According to r²SCAN, κ-Co3AlC has a density of 6.97 g cm⁻³, a formation energy with respect to competing phases of 112 meV/atom, a cohesive energy (E_coh) of 5.18 eV atom⁻¹ and a DOS at E_F of 0.35 per eV per atom.
Measurements on BaO (Fm-3m) find a band gap of 4.2 eV (single crystal). According to DD-r²SCANH with spin-orbit coupling, BaO (Cmcm) has a computed bandgap energy of 4.57 eV.